DFT results

* Tc2Fe7 (P-3m1, No. 164): r²SCAN volume 12.2 Å³/atom
* wurtzite BP, face: (1 1 0): a search for surface states (r2SCAN) calculated surface bandgap Eg 0.62 eV
* Ba3SiO5 (I4/mcm, No. 140): HSE06 calculated bandgap energy 5.04 eV
* Sr15Ni16NbO48 (P1, No. 1): r2SCAN+U volumetric mass density 5.34 g/cm³
* SrAcCrO4 (I4mm, No. 107): r²SCAN incompressibility 150 GPa
* VMo2O6 (P42/mnm, No. 136): r2SCAN+rVV10 net spin moment 0.00 μB per atom
* Ba3Nd4O9 (Cc, No. 9): r²SCAN (remark: 4f moments left out) net spin moment 0.00 μB per atom
* wurtzite CdSe: a fit to the RPA's screening (on r2SCAN's bands) inverse screening length μ 1.17 Å⁻¹
* Cd12Zn3SnSe16 (I-43m): HSE06 calculated bandgap energy 1.14 eV
* Y2ZrN3 (Immm, No. 71): r²SCAN (remark: 99% if the elements aren't told apart) percentage area of the main crystallographic form in the equilibrium habit 65 %
* Mn5Fe (C2/m, No. 12): r²SCAN largest site-resolved magnetic moment 3.69 μB, μ_0M_s 0.00 T, magnitude of the spin polarization at the Fermi level 0.00 %
* V5Ge3C (P63/mcm), (10-10) surface, slab: large: BEEF-vdW, on RPBE's structures ΔE_CO* (BEEF-vdW) -1.58 eV
* Bi24NbSb7S48 (P1, No. 1), (111) surface: r2SCAN+rVV10 surface energy 0.31 J/m²
* Cd31CrO16Te16 (C2, No. 5): r²SCAN volume 23.6 Å³/atom
* Ac2Sn3 (P-1, No. 2): r²SCAN volumetric mass density 8.07 g/cm³, energy above the convex hull of competing phases -7 meV atom⁻¹, cohesive energy 4.12 eV atom⁻¹, Fermi-level density of states 0.42 per eV per atom
* CaNbO4 (P-1, No. 2), (010) surface: r2SCAN+rVV10 VBM depth below vacuum (semi-local functional) 4.63 eV, semilocal EA 1.13 eV
* Ca2Ge3O8 (R-3m, No. 166): HSE06 volume 11.7 Å³/atom
* TlTa2S4 (Imm2, No. 44): r2SCAN+rVV10 shear modulus G 33 GPa, Young's modulus 84 GPa
* FeCo4Ga (C2/m, No. 12), dilute Mg dopant: r²SCAN dissolution energy of magnesium 0.16 eV, E_sol(Mg) at the solubility limit 0.32 eV, misfit volume of Mg 2.8 Å³
* YZr2N3 (I4/mmm, No. 139), (110) surface: r²SCAN r2SCAN energy change on adsorption of H2 without dissociation -0.09 eV
* ZnRuO4 (P2/c, No. 13), Ni_i center: r²SCAN (remark: may include the filling of a band) binding energy Eb of one inserted Ni atom 2.34 eV
* RbBC4N4 (I41/a): r2SCAN+rVV10 E_f -0.03 eV atom⁻¹
* Ge2SiAs3 (C2/m, No. 12): HSE06 calculated smallest direct band-gap energy Eg,dir 1.37 eV, calculated band gap in the presence of spin-orbit coupling 1.05 eV
* Mn6Fe7 (R-3m, No. 166): r²SCAN incompressibility 118 GPa
* Ga2Te3 (Cc, No. 9): r²SCAN E_f -0.40 eV atom⁻¹ [lab value: Ga2Te3 (F-43m): formation enthalpy -193 kJ/mol (298 K, calorimetry)]
* Al2Si4O10(O2) (P-1, No. 2): r2SCAN+rVV10 net spin moment 0.00 μB per atom
* ZnBeO2 (Pna21, No. 33), (010) surface, slab: large: the study of adsorption in HSE06+D4 (starting from r2SCAN's structures) adsorption energy ΔE_H calculated with HSE06+D4 1.08 eV
* Tl2Cu2Hf3Se8 (C2/m, No. 12): r²SCAN calculated bandgap energy 0.81 eV
* SmNiSi2 (Cmcm, No. 63): r²SCAN volumetric mass density 6.59 g/cm³, energy above the convex hull of competing phases -32 meV atom⁻¹, Fermi-level density of states 0.38 per eV per atom
* ZrNiAl (P-62m): r2SCAN, from the Fermi surface average plasma frequency 2.85 eV
* NiVO4 (C2/m, No. 12), neutral Va_O center, O-rich conditions: r²SCAN ΔEf 0.79 eV
* CeCo4B (P6/mmm, No. 191), (11-22) surface: r²SCAN E_vac − EF 3.58 eV